Computed values

At the r2SCAN level, LaPdSb [P6₃mc, #186] shows a density ρ of 7.97 g cm⁻³, a formation energy with respect to competing phases of -95 meV per atom, a cohesive energy of 4.79 eV/atom and a Fermi-level density of states of 0.13 per eV per atom.